Relaxed structures from a DFT study of As on Ga's site at the As core of the perfect 60° dislocation in GaAs (F-43m)

They can include metastable forms and reference structures, such as a clean host or a free molecule. Learned potentials proposed many of the starting structures, and made any amorphous part.

Carriers that the clean core traps (288 As and 288 Ga atoms, charge +2), relaxed in r2SCAN:
576
Lattice="18.9511 -19.7375 -0.8986 22.6495 19.7375 0.508 0 0 16.0337" pbc="T T T"
As 24.824 -0.433 -0.227
As 23.015 -3.707 0.008
Ga 18.336 -2.876 -0.01
Ga 25.325 -2.871 0.013
Ga 23.185 -6.172 0.138
As 16.094 -3.749 0.079
As 20.643 -16.86 0.211
Ga 23.023 -16.024 0.206
As 23.19 -13.557 0.236
As 25.609 -10.274 0.229
Ga 20.931 -9.452 0.221
As 20.876 -6.99 0.159
As 27.96 -6.921 0.205
Ga 16.27 -6.191 0.219
As 30.338 -3.438 0.189
Ga 16.12 -16.037 0.267
As 16.277 -13.582 0.329
Ga 25.555 -12.764 0.251
Ga 18.581 -12.741 0.265
As 18.626 -10.284 0.267
Ga 27.956 -9.44 0.27
Ga 30.302 -5.995 0.272
Ga 14.072 -9.48 0.385
As 14.013 -7.057 0.388
Ga 11.644 -3.012 0.406
As 11.136 -0.64 0.382
As 11.787 -10.289 0.515
Ga 32.876 -2.743 0.495
Ga 9.476 -6.366 0.621
As 7.163 -7.049 0.727
As 9.471 -3.985 0.749
As 40.425 -0.436 0.665
As 33.502 -0.321 0.741
Ga 35.91 0.441 0.695
As 36.459 2.866 0.84
Ga 5.172 -2.853 0.879
Ga 1.195 0.442 1.048
Ga 32.141 3.968 1.01
Ga 34.446 7.043 0.963
As 5.707 -0.438 1.073
Ga 8.131 0.337 1.067
As 8.82 2.747 1.138
As 32.132 6.356 1.066
As 29.904 3.109 1.151
Ga 27.564 7.075 1.245
Ga 29.816 10.281 1.166
Ga 11.355 3.454 1.266
As 11.315 6.003 1.25
Ga 13.651 6.923 1.327
As 13.658 9.444 1.275
As 27.523 9.495 1.261
Ga 16.002 10.27 1.349
Ga 25.332 13.59 1.341
Ga 25.451 3.741 1.419
As 18.405 6.151 1.409
As 25.315 6.187 1.357
Ga 20.711 6.98 1.406
As 20.669 9.443 1.378
Ga 22.973 10.28 1.352
As 23.029 12.738 1.381
As 16.064 12.758 1.355
Ga 18.423 13.555 1.397
As 25.506 16.042 1.423
As 14.444 -0.536 1.545
As 16.252 2.836 1.464
As 23.213 2.859 1.51
Ga 18.556 3.686 1.495
As 18.622 16.021 1.46
Ga 20.995 16.863 1.466
Ga 16.677 0.389 1.668
Ga 23.625 0.419 1.735
As 21.364 -0.439 1.75
As 28.275 -0.36 1.775
As 19.516 -3.713 2.017
Ga 21.798 -2.88 1.981
As 26.605 -3.658 2.062
Ga 14.93 -2.92 2.064
Ga 28.952 -2.774 2.121
Ga 30.27 0.9 2.068
Ga 19.534 -16.023 2.221
Ga 22.041 -12.733 2.24
As 22.095 -10.267 2.228
Ga 24.427 -9.453 2.223
As 17.422 -7.01 2.225
As 24.391 -6.976 2.158
Ga 19.703 -6.169 2.154
Ga 26.719 -6.138 2.184
As 17.198 -16.884 2.26
As 19.711 -13.564 2.264
Ga 15.183 -12.73 2.346
As 29.119 -10.318 2.293
Ga 17.487 -9.459 2.275
As 31.477 -6.889 2.307
As 15.202 -10.295 2.376
Ga 12.873 -6.262 2.408
As 12.744 -3.85 2.393
Ga 10.641 -9.52 2.541
Ga 33.854 -6.125 2.454
As 34.015 -3.64 2.506
As 10.615 -7.122 2.599
Ga 36.45 -2.865 2.569
As 36.969 -0.433 2.689
Ga 39.348 0.419 2.677
Ga 6.075 -6.206 2.754
Ga 8.462 -3.088 2.793
Ga 32.571 0.727 2.789
As 6.161 -3.776 2.86
Ga 35.462 3.789 2.862
As 35.541 6.211 2.948
As 2.27 -0.413 3.047
As 33.172 3.083 2.984
As 9.047 -0.722 3.094
Ga 4.647 0.439 3.075
As 5.203 2.866 3.107
Ga 7.652 3.624 3.137
Ga 30.999 7.115 3.093
As 30.966 9.516 3.15
Ga 28.766 3.904 3.172
As 7.76 6.114 3.161
As 28.719 6.311 3.233
Ga 10.139 6.891 3.234
As 12.667 2.709 3.309
As 24.113 9.456 3.35
Ga 12.488 10.318 3.258
Ga 26.394 10.305 3.28
As 26.427 12.742 3.33
Ga 13.146 0.243 3.428
As 26.601 2.912 3.43
Ga 14.988 3.639 3.425
As 14.878 6.123 3.355
As 21.882 6.158 3.416
Ga 17.205 6.966 3.4
Ga 24.162 7.005 3.365
As 17.18 9.443 3.363
Ga 19.508 10.262 3.381
As 19.572 12.729 3.399
Ga 21.9 13.564 3.394
Ga 24.433 16.891 3.441
As 19.766 2.857 3.525
Ga 22.043 3.702 3.498
As 22.099 16.024 3.462
As 17.898 -0.442 3.719
Ga 20.162 0.411 3.714
Ga 27.048 0.495 3.728
As 24.825 -0.433 3.781
As 23.015 -3.707 4.016
Ga 18.336 -2.876 3.998
Ga 25.325 -2.871 4.021
Ga 23.185 -6.172 4.146
As 16.094 -3.749 4.088
As 20.643 -16.859 4.219
Ga 23.023 -16.024 4.214
As 23.19 -13.557 4.244
As 25.609 -10.273 4.238
Ga 20.931 -9.452 4.229
As 20.876 -6.99 4.167
As 27.96 -6.921 4.213
Ga 16.27 -6.191 4.228
As 30.338 -3.438 4.198
Ga 16.12 -16.037 4.275
As 16.277 -13.582 4.338
Ga 25.555 -12.764 4.259
Ga 18.581 -12.741 4.274
As 18.626 -10.284 4.275
Ga 27.956 -9.44 4.278
Ga 30.302 -5.995 4.28
Ga 14.072 -9.48 4.394
As 14.013 -7.057 4.396
Ga 11.644 -3.011 4.416
As 11.136 -0.639 4.391
As 11.787 -10.289 4.523
Ga 32.876 -2.743 4.503
Ga 9.476 -6.366 4.629
As 7.163 -7.049 4.736
As 40.425 -0.436 4.674
As 33.501 -0.321 4.749
Ga 35.91 0.441 4.703
As 9.471 -3.984 4.758
As 36.459 2.866 4.848
Ga 5.172 -2.853 4.887
Ga 32.141 3.968 5.018
Ga 34.446 7.043 4.971
As 5.708 -0.437 5.082
Ga 8.131 0.336 5.076
Ga 1.195 0.442 5.056
As 8.82 2.746 5.147
As 32.132 6.356 5.075
As 29.905 3.109 5.159
Ga 29.816 10.281 5.175
Ga 11.355 3.454 5.274
As 11.315 6.003 5.259
Ga 13.651 6.923 5.336
Ga 27.564 7.075 5.254
As 13.658 9.444 5.284
As 27.523 9.495 5.269
Ga 25.332 13.59 5.35
Ga 25.451 3.741 5.427
As 18.405 6.152 5.418
As 25.314 6.186 5.366
Ga 20.711 6.981 5.415
As 20.669 9.443 5.386
Ga 16.002 10.27 5.358
Ga 22.973 10.28 5.361
As 23.029 12.739 5.39
As 16.064 12.758 5.363
Ga 18.423 13.555 5.405
As 25.506 16.042 5.432
As 16.252 2.836 5.472
As 23.213 2.858 5.519
Ga 18.556 3.686 5.503
As 18.622 16.021 5.468
Ga 20.995 16.863 5.474
As 14.445 -0.536 5.553
Ga 16.677 0.39 5.676
Ga 23.624 0.419 5.743
As 21.364 -0.439 5.759
As 28.275 -0.36 5.784
As 19.516 -3.713 6.025
Ga 21.798 -2.88 5.99
As 26.605 -3.658 6.07
Ga 14.93 -2.92 6.072
Ga 28.952 -2.774 6.13
Ga 30.27 0.9 6.078
Ga 19.534 -16.023 6.23
Ga 22.041 -12.733 6.248
As 22.095 -10.267 6.236
Ga 24.427 -9.453 6.231
As 17.422 -7.01 6.233
As 24.391 -6.976 6.167
Ga 19.703 -6.17 6.163
Ga 26.719 -6.138 6.193
As 17.198 -16.884 6.269
As 19.711 -13.564 6.272
As 29.119 -10.318 6.302
Ga 17.487 -9.459 6.283
As 31.477 -6.889 6.316
Ga 15.183 -12.73 6.354
As 15.202 -10.295 6.384
Ga 12.873 -6.262 6.416
As 12.745 -3.85 6.402
Ga 10.642 -9.52 6.549
Ga 33.854 -6.125 6.462
As 34.015 -3.64 6.515
As 10.615 -7.122 6.608
Ga 36.45 -2.865 6.578
As 36.969 -0.433 6.697
Ga 39.348 0.418 6.686
Ga 6.075 -6.206 6.763
Ga 8.462 -3.088 6.802
Ga 32.571 0.727 6.797
As 6.161 -3.775 6.868
Ga 35.462 3.789 6.87
As 33.172 3.083 6.993
As 35.541 6.211 6.956
As 9.046 -0.722 7.104
As 2.27 -0.413 7.056
Ga 4.647 0.439 7.084
As 5.203 2.866 7.116
Ga 7.652 3.624 7.145
Ga 30.999 7.115 7.101
Ga 28.765 3.904 7.18
As 7.76 6.114 7.17
As 28.719 6.311 7.241
Ga 10.139 6.891 7.242
As 30.966 9.516 7.158
As 12.667 2.709 7.317
Ga 12.488 10.318 7.267
Ga 26.394 10.305 7.289
As 26.427 12.742 7.339
Ga 13.146 0.243 7.436
As 26.601 2.912 7.438
Ga 14.987 3.638 7.433
As 14.878 6.123 7.364
As 21.882 6.158 7.424
Ga 17.205 6.966 7.408
Ga 24.162 7.005 7.373
As 17.18 9.443 7.371
As 24.113 9.456 7.358
Ga 19.508 10.262 7.389
As 19.572 12.729 7.407
Ga 21.9 13.564 7.402
Ga 24.433 16.891 7.449
As 19.766 2.857 7.533
Ga 22.043 3.702 7.507
As 22.099 16.024 7.47
As 17.898 -0.442 7.727
Ga 20.162 0.411 7.723
Ga 27.047 0.495 7.737
As 24.824 -0.433 7.79
As 23.015 -3.707 8.025
Ga 18.336 -2.876 8.007
Ga 25.325 -2.871 8.03
As 16.094 -3.749 8.096
As 20.643 -16.86 8.228
Ga 23.023 -16.024 8.223
As 25.609 -10.274 8.246
Ga 20.932 -9.452 8.237
As 20.876 -6.99 8.176
As 27.96 -6.921 8.222
Ga 16.27 -6.191 8.236
Ga 23.185 -6.172 8.155
As 30.338 -3.438 8.206
Ga 16.12 -16.037 8.284
As 16.277 -13.582 8.346
As 23.19 -13.557 8.253
Ga 25.555 -12.764 8.268
Ga 18.581 -12.741 8.282
As 18.626 -10.284 8.284
Ga 27.956 -9.44 8.286
Ga 30.302 -5.995 8.289
Ga 14.072 -9.48 8.402
As 14.013 -7.057 8.404
Ga 11.644 -3.012 8.425
As 11.136 -0.639 8.399
As 11.787 -10.289 8.532
Ga 32.876 -2.743 8.512
Ga 9.477 -6.366 8.638
As 7.163 -7.049 8.744
As 40.425 -0.436 8.682
Ga 35.91 0.441 8.712
As 9.47 -3.985 8.767
As 33.502 -0.321 8.758
Ga 5.172 -2.853 8.896
As 36.459 2.866 8.857
Ga 32.141 3.968 9.027
Ga 34.446 7.043 8.98
As 5.708 -0.438 9.09
Ga 8.131 0.337 9.085
Ga 1.195 0.442 9.064
As 32.132 6.356 9.083
As 8.82 2.747 9.155
As 29.904 3.109 9.167
Ga 29.816 10.281 9.183
Ga 11.356 3.454 9.283
As 11.315 6.003 9.267
Ga 13.651 6.923 9.344
Ga 27.564 7.075 9.262
As 13.658 9.444 9.292
As 27.523 9.495 9.278
Ga 25.451 3.741 9.436
As 18.405 6.152 9.426
As 25.314 6.187 9.374
Ga 20.711 6.981 9.423
As 20.669 9.443 9.394
Ga 16.002 10.27 9.366
Ga 22.973 10.28 9.369
As 23.029 12.738 9.398
As 16.064 12.758 9.372
Ga 18.423 13.555 9.413
Ga 25.332 13.59 9.358
As 25.506 16.042 9.44
As 16.252 2.836 9.481
As 23.213 2.859 9.527
Ga 18.556 3.686 9.512
As 18.622 16.021 9.476
Ga 20.995 16.863 9.483
As 14.444 -0.536 9.561
Ga 16.677 0.39 9.685
As 21.364 -0.439 9.767
As 28.275 -0.36 9.792
Ga 23.624 0.419 9.752
As 19.517 -3.713 10.034
Ga 21.798 -2.88 9.998
As 26.605 -3.658 10.078
Ga 14.93 -2.92 10.081
Ga 28.952 -2.774 10.138
Ga 30.27 0.9 10.085
Ga 19.534 -16.023 10.238
As 22.095 -10.267 10.245
Ga 24.427 -9.453 10.24
As 17.422 -7.01 10.241
As 24.391 -6.976 10.175
Ga 19.703 -6.17 10.171
Ga 26.719 -6.138 10.201
As 17.198 -16.884 10.277
As 19.711 -13.564 10.281
Ga 22.041 -12.733 10.257
As 29.119 -10.318 10.31
Ga 17.487 -9.459 10.292
As 31.477 -6.889 10.324
Ga 15.183 -12.73 10.362
As 15.202 -10.295 10.393
Ga 12.873 -6.263 10.425
As 12.745 -3.85 10.411
Ga 33.854 -6.125 10.471
As 34.015 -3.64 10.523
Ga 10.641 -9.52 10.558
As 10.615 -7.122 10.616
Ga 36.45 -2.865 10.586
As 36.969 -0.433 10.706
Ga 39.349 0.419 10.694
Ga 6.075 -6.206 10.771
Ga 8.462 -3.088 10.811
Ga 32.571 0.726 10.805
As 6.161 -3.775 10.877
Ga 35.462 3.788 10.879
As 33.172 3.083 11.001
As 35.541 6.211 10.964
As 9.046 -0.722 11.112
As 2.27 -0.413 11.064
Ga 4.647 0.439 11.092
As 5.203 2.866 11.124
Ga 30.999 7.115 11.109
Ga 7.651 3.624 11.153
Ga 28.765 3.904 11.188
As 7.76 6.114 11.178
As 28.719 6.311 11.25
As 30.966 9.516 11.166
As 12.667 2.709 11.326
Ga 10.139 6.891 11.25
Ga 12.488 10.318 11.275
Ga 26.394 10.305 11.297
As 26.427 12.742 11.347
Ga 13.146 0.243 11.444
As 26.601 2.912 11.447
Ga 14.987 3.638 11.441
As 14.878 6.123 11.372
As 21.882 6.158 11.433
Ga 17.205 6.965 11.416
Ga 24.162 7.005 11.382
As 17.18 9.443 11.379
As 24.113 9.456 11.367
Ga 19.508 10.262 11.398
As 19.572 12.729 11.416
Ga 21.9 13.564 11.411
As 19.766 2.857 11.541
Ga 22.043 3.702 11.515
As 22.099 16.024 11.479
Ga 24.433 16.891 11.458
As 17.897 -0.442 11.736
Ga 20.162 0.411 11.731
Ga 27.047 0.495 11.745
As 24.824 -0.433 11.798
As 23.015 -3.707 12.033
Ga 18.336 -2.876 12.015
Ga 25.325 -2.871 12.038
As 16.094 -3.749 12.104
As 20.643 -16.86 12.236
Ga 23.023 -16.024 12.231
Ga 20.931 -9.452 12.246
As 20.876 -6.99 12.184
As 27.96 -6.921 12.23
Ga 16.27 -6.191 12.244
Ga 23.185 -6.172 12.163
As 30.338 -3.438 12.214
Ga 16.12 -16.037 12.292
As 23.19 -13.557 12.261
Ga 25.555 -12.764 12.276
Ga 18.581 -12.741 12.291
As 18.626 -10.284 12.292
As 25.609 -10.273 12.255
Ga 27.956 -9.44 12.295
Ga 30.302 -5.995 12.297
As 16.277 -13.582 12.355
Ga 14.072 -9.481 12.41
As 14.013 -7.058 12.413
Ga 11.644 -3.012 12.433
As 11.136 -0.639 12.407
As 11.787 -10.289 12.54
Ga 32.876 -2.743 12.52
Ga 9.476 -6.366 12.646
As 40.425 -0.436 12.691
Ga 35.91 0.441 12.72
As 7.163 -7.049 12.753
As 9.47 -3.984 12.775
As 33.502 -0.321 12.766
Ga 5.172 -2.853 12.904
As 36.459 2.866 12.865
Ga 32.141 3.968 13.035
Ga 34.446 7.043 12.988
As 5.707 -0.437 13.099
Ga 8.131 0.337 13.093
Ga 1.195 0.442 13.073
As 32.132 6.356 13.091
As 8.82 2.746 13.164
As 29.905 3.109 13.176
Ga 29.816 10.281 13.192
Ga 11.355 3.454 13.291
As 11.315 6.003 13.276
Ga 27.564 7.075 13.27
As 13.657 9.444 13.301
As 27.523 9.495 13.286
Ga 25.45 3.741 13.444
As 18.405 6.152 13.435
As 25.314 6.186 13.383
Ga 13.651 6.923 13.352
Ga 20.711 6.981 13.431
As 20.669 9.443 13.403
Ga 16.001 10.269 13.374
Ga 22.973 10.28 13.378
As 23.029 12.738 13.407
As 16.064 12.758 13.38
Ga 18.423 13.555 13.422
Ga 25.332 13.59 13.366
As 25.506 16.042 13.449
As 16.252 2.836 13.489
As 23.213 2.858 13.535
Ga 18.556 3.686 13.52
As 18.622 16.021 13.485
Ga 20.995 16.863 13.491
As 14.444 -0.536 13.57
Ga 16.676 0.39 13.693
As 21.364 -0.439 13.776
As 28.275 -0.36 13.801
Ga 23.624 0.419 13.76
As 19.516 -3.713 14.042
Ga 21.798 -2.88 14.007
As 26.605 -3.658 14.087
Ga 14.93 -2.92 14.089
Ga 28.952 -2.774 14.147
Ga 30.27 0.9 14.094
Ga 19.534 -16.023 14.246
Ga 24.427 -9.453 14.248
As 24.391 -6.976 14.184
Ga 19.703 -6.17 14.18
Ga 26.719 -6.138 14.21
As 17.198 -16.884 14.286
As 19.711 -13.564 14.289
Ga 22.041 -12.733 14.265
As 22.095 -10.267 14.253
As 29.119 -10.318 14.318
Ga 17.487 -9.459 14.3
As 17.422 -7.01 14.25
As 31.477 -6.889 14.333
Ga 15.183 -12.73 14.371
As 15.202 -10.295 14.401
Ga 12.873 -6.264 14.433
As 12.745 -3.851 14.418
Ga 33.854 -6.125 14.479
As 34.015 -3.64 14.532
Ga 10.642 -9.52 14.566
As 10.615 -7.122 14.625
Ga 36.45 -2.865 14.594
As 36.969 -0.433 14.714
Ga 39.348 0.419 14.702
Ga 6.075 -6.206 14.78
Ga 8.461 -3.087 14.819
Ga 32.571 0.727 14.814
As 6.161 -3.776 14.885
Ga 35.462 3.789 14.887
As 33.172 3.083 15.01
As 35.541 6.211 14.973
As 9.046 -0.722 15.12
As 2.27 -0.413 15.073
Ga 4.647 0.439 15.101
As 5.203 2.865 15.133
Ga 30.999 7.115 15.118
Ga 7.652 3.624 15.162
Ga 28.765 3.903 15.197
As 7.76 6.114 15.186
As 30.966 9.516 15.175
As 12.667 2.709 15.334
As 28.719 6.311 15.258
Ga 10.139 6.891 15.259
Ga 12.488 10.318 15.284
Ga 26.394 10.305 15.306
Ga 14.988 3.638 15.45
As 14.878 6.123 15.381
As 21.882 6.158 15.441
Ga 17.205 6.965 15.425
Ga 24.162 7.005 15.39
As 17.18 9.443 15.388
As 24.113 9.455 15.375
Ga 19.508 10.262 15.406
As 19.572 12.729 15.424
As 26.427 12.742 15.356
Ga 21.9 13.564 15.419
Ga 13.146 0.242 15.454
As 19.766 2.857 15.55
As 26.601 2.911 15.455
Ga 22.043 3.702 15.524
As 22.099 16.024 15.487
Ga 24.433 16.891 15.466
As 17.898 -0.442 15.744
Ga 20.162 0.411 15.74
Ga 27.048 0.495 15.753
